DFT results

Formula	Space group	Case	Method	Remark	Result
NiCl₂(101̄4) with one added NiCl₂ unit	-	added Ni atom (originally bonded to 4 Cl) carrying 2 OCH3 (the surface has 2 Cl fewer), 1.44 nm² slab cell	r2SCAN+rVV10	-	Bader charge of the Ni atom 1.10 e; Q_Bader(ligands, total) -1.09 e; displacement of the Ni atom toward the vacuum 0.73 angstrom; shortest Ni–surface bond length 2.12 angstrom; remaining surface coordination of the Ni atom, ligands excluded 1
hexagonal MoP (molybdenum phosphide)	P6̄m2	Y diffusing by the vacancy mechanism, substituting for Mo, as a complex with a vacant Mo site	optB86b-vdW on r2SCAN geometries	not checked against measurements; a structure wasn't relaxed in its final electronic state	impurity–vacancy binding energy (positive if attractive) 0.21 eV
corundum (aluminum oxide)	-	defect pair of C substituting for O and a H interstitial defect (C_O–Hᵢ), spin-polarized, total moment 0 μB at charge state +1 and 1 μB at charge state 0	HISS	a lower electronic state was found; one vibration describes it poorly; from an extrapolated curve; such barriers missed their lab check, and real ones can be far lower	classical barrier for electron capture at charge state +1 (configuration-coordinate diagram) 0.10 eV
the reaction CO* → C* + O* on Si-terminated tetragonal WSi2(112) precovered with 14.5 Si per nm²	-	1.24 nm² cell	r2SCAN+rVV10//rev-vdW-DF2	the same calculation in rev-vdW-DF2 missed its lab check on clean surfaces' barriers; the surface itself rearranges; the layer rearranges into a lower form than its reference; an adsorbed state may be short-lived; the search may have missed a lower arrangement of the layer	reverse barrier referenced to the products adsorbed separately 2.80 eV
(0001) surface of β-Si₃N₄ terminated by OH (6.0 nm⁻²) and NH (6.0 nm⁻²)	-	etch step (*N)2(*NH)Si(OH) + H2O(g) → (*N)(*NH)Si(OH)2 + *NH (H2O breaking the Si-N back bond (to *N), with a neighbouring group of the surface as the proton's relay), A_cell = 1.50 nm²	r2SCAN+rVV10	this method missed its lab check on barriers; the saddle may be that of another motion; the surface is metastable, as it has a lower form	activation energy Ea with respect to the adsorbed reactant state 1.98 eV; ΔETS vs. isolated reactants 1.35 eV; activation energy of the reverse reaction 0.69 eV
amorphous indium gallium oxide with an atomic In:Ga ratio of 1:2	-	In atom (bonded to 5 O; 3.53 Å from the defect) at interstitial H (charge -1; as H on metal; nearest metals Ga at 1.5 Å, Ga at 2.8 Å, Ga at 3.0 Å, Ga at 3.3 Å and In at 3.4 Å)	LAK on r2SCAN geometries	such values missed their lab check, which had only other elements; a learned potential made the glass; usually not the lowest form at this charge	¹¹⁵In quadrupolar coupling constant C_Q -218 MHz
SiHI₂N(CH₃)₂ + HI → SiI₃N(CH₃)₂ + H₂ (gas-phase protonolysis)	-	-	r2SCAN-D4//ωB97X-D3(BJ)	the same calculation in ωB97M-V missed its lab check on activation energies	enthalpy barrier at 298 K with respect to the free reactants on the singlet potential energy surface 125.2 kJ mol⁻¹
bixbyite In2O3	Ia-3	Mo on In's site next to interstitial O, in its lowest form at each charge	HSE	the supercell may bias an open shell's anisotropy; not checked against measurements	P_min (q = 0), lowest principal value of the elastic dipole tensor Pij (P > 0 for expansion) -2.1 eV; intermediate eigenvalue of the elastic dipole tensor in charge state 0 (positive for lattice expansion) 2.5 eV; elastic dipole tensor, max. principal value (q = 0, > 0 for expansion) 4.9 eV
Ge–Si oxidation by H₂SO₅(aq) in SiGe modeled as the GeH(SiH₃)(OH)-SiH₃ cluster	-	3 additional explicit water molecules, 1 M preassociated etchant, single-step oxidation	LC-ωPBE-D3(BJ)/SMD//B3LYP-D4	this method missed its lab check; ωB97M-V's barriers for Ge and SiGe are far above those from measured etch rates	Gibbs free energy of activation ΔG‡ at 25 °C for the greatest climb from the reactants or any previously reached minimum 95.8 kJ mol⁻¹; log10 of the reaction rate per bond in 1/s from the Eyring equation at 25 °C with the preassociated etchant complex at 1 M -4.0
Si(111)-(2×2) with adatoms and rest atoms and 7.8 HF nm⁻² adsorbed on the initially clean surface	-	removal of one surface atom as SiF3(g), 1.53 nm² slab cell	RPBE//r2SCAN+rVV10	not checked against measurements; a rebuilt layer, which a real surface needn't reach; an upper bound	removal energy at the easiest site found, with any ligands taken from the surface 2.37 eV
amorphous InGaZnO_x (In/Ga/Zn molar ratio 5/1/3)	-	Zn atom (bonded to 4 O at 1.94 to 2.04 Å), defect-free, melt-quenched sample 6	LAK on r2SCAN geometries	such values missed their lab check; a learned potential made the glass	⁶⁷Zn quadrupole coupling constant (C_Q) 18.9 MHz
cleavage of ZrI₃* into ZrI₂* + I* on a D0₂₃ ZrAl₃(110) slab terminated by Al	-	-	RPBE//rev-vdW-DF2	this method puts whole depositions too far uphill	reaction energy E_rxn, non-interacting separate adsorbates -0.46 eV
α-cristobalite SiO₂(101) with a single-silanol density of 4.9 nm⁻²	-	band of the O-H stretch of OH bonded to Ru and Si (one mode per cell) at the reacting site before the step O-Ru(C5H5)* + HCOOH → O-Ru(O2CH)* + CpH (earlier: RuCp2 binds at O-H and loses Cp as CpH), 1.6 nm² per periodic cell	rev-vdW-DF2	not checked against measurements	infrared intensity per cell for polarization perpendicular to the surface 6.5 km/mol
wurtzite Al₀.₆₇Sc₀.₃₃N(0001) film sandwiched between two W(110) electrodes under short-circuit boundary conditions	-	8 cation planes thick, ordered alloy with zigzag chains of the rarer cation, bcc W strained to fit the film, abrupt single-domain model, with 1 N added for each outermost cation at its top interface, polarized away from the top interface	HSE06 band edges on the r2SCAN+rVV10 line-up	this method missed its lab check; an electrode reconstructed	Φn (P pointing away from the interface) 2.74 eV; n-type Schottky barrier with polarisation pointing towards the interface 1.67 eV; φBp at the interface where P points from the electrode into the film 1.18 eV; hole SBH at the interface on the head side of the polarization vector 2.25 eV
monoclinic zirconium dioxide	-	defect pair of N substituting for O and Y substituting for Zr (N_O–Y_Zr), energetically preferred configuration in each charge state	HSE	its two charges lie on unlike sites or axes; not checked against measurements	ε(3+/+) − Ev 1.72 eV; pressure derivative of the (+3/+1) level position above the valence-band maximum -10 meV/GPa; pressure dependence of the (+3/+1) level depth below EC, d(EC − ET)/dP 7 meV/GPa
rutile GeO₂:Sb (P42/mnm) with Sb_Ge on 6.25% of Ge sites, 2.2×10²¹ cm⁻³	-	periodically repeated neutral dopants, lattice constants fixed at the undoped r2SCAN values, no SOC	LAK on r2SCAN geometries	not checked against measurements	calculated band gap of the pristine host 2.866 eV
bare GeO₂(110) in the rutile structure	-	ordered monolayer of the thiol C4H10S (R-SH → RS* + H*, R = butyl, H* on a surface anion), surface density 3.74 molecules per nm², 2 in each cell	rev-vdW-DF2	this kind of calculation missed its lab check; sensitive to the slab's thickness; such tilts were far too large	average inclination of the tails to the substrate normal 28.5 °
HfSiO4	I41/amd	Fe on Hf's site, net spin 7 μB at charge +1 and 6 μB at charge 0, in a metastable form at charge +1	HISS	the spin is unsure; such values missed their lab check	effective mode energy in charge state +1, one-dimensional +1/0 configuration coordinate 30 meV; Franck–Condon shift dFC in charge state 0, from the geometry of charge state +1 1.54 eV; Huang–Rhys factor S for relaxation in charge state 0 from the geometry of charge state +1 40; effective mode energy in charge state 0, one-dimensional +1/0 configuration coordinate 33 meV; emission FWHM at 0 K for electron capture in charge state +1 0.60 eV
amorphous indium zinc oxide with an atomic In:Zn ratio of 5:1	-	O atom (bonded to 4 In at 2.14 to 2.27 Å), defect-free, melt-quenched sample 6	r2SCAN with semicore states	such values missed their lab check; a learned potential made the glass	¹⁷O QCC (C_Q) 0.89 MHz
exchange reaction SnH₃(CH₃)(g) + SiH₄(g) → SnH₄(g) + SiH₃CH₃(g)	-	-	ωB97X-D3(BJ)	-	ΔS_rxn at 298 K and 1 bar -4.5 J/(mol K); ZPE correction to ΔH_rxn -0.3 kJ mol⁻¹
Si-Si scission by HF₂⁻(aq) (Si model cluster: Si(OH)₃-SiF₃)	-	associative pathway, 3 additional explicit waters, etchant concentration 1 mol/L	r2SCAN-D4/SMD//B3LYP-D4	this method missed its lab check; the change with temperature is unreliable	log10 of the pseudo-first-order Eyring rate constant per bond in s⁻¹ at 80 °C and 1 mol/L etchant 7.5
gas-phase product complex Ta(N(CH₃)₂)4(SiH₃)·SiH₃N(CH₃)₂ from the silylation Ta(N(CH₃)₂)5 + Si₂H₆	-	singlet state	ωB97M-V//ωB97X-D3(BJ)	not checked against measurements	enthalpy relative to the separated reactants at 298 K -3.5 kJ mol⁻¹
amorphous InGaZnO_x (In/Ga/Zn molar ratio 3/2/1)	-	O atom (neighbours Ga at 1.85 Å (which has 4 O), Ga at 1.93 Å (5 O), In at 2.17 Å (6 O)), non-defective cell, melt-quench realization 7, spectrum broadened by 1 eV, photon energies calibrated using the experimental ZnO peak	r2SCAN with a full core hole	such values missed their lab check; a learned potential made the glass	onset energy of the oxygen K-edge NEXAFS spectrum at the 0.25 Mb level 532.22 eV; spectral centroid Ec of the oxygen K-edge absorption in the range 528 to 548 eV 538.64 eV; O K-edge XAS peak position (1st of 3 peaks) 534.0 eV; E_peak (O K-edge XAS, 2nd of 3 peaks) 537.0 eV; O K-edge absorption peak energy (3rd of 3 peaks) 541.4 eV
β-Ga2O3	C2/m	In on Ga's site next to Zn on Ga's site, charge -1, on the Ga site with 6 O at 1.94 to 2.07 Å, atom: Zn with 6 O at 1.99 to 2.24 Å, part of the defect	PBEsol ΔSCF on r2SCAN geometries	such values missed their lab check, which had only other elements	Zn 2p core-level shift with respect to Zn_Ga in the -1 charge state 0.02 eV